| crystal | symmetry | functional | result |
|---|---|---|---|
| ordered Rb0.5Li0.5NpS2 | Cmcm | DFT-r2SCAN | Bader partial charge averaged over Rb sites 0.82 e; Bader partial charge averaged over Li sites 0.87 e; Bader partial charge averaged over Np sites 1.88 e; Bader partial charge averaged over S sites -1.36 e |
| Ni8TiY3 | R3m | DFT-r2SCAN | Bader partial charge averaged over Y sites 1.49 e; Bader partial charge averaged over Ti sites 1.26 e; Bader partial charge averaged over Ni sites -0.72 e |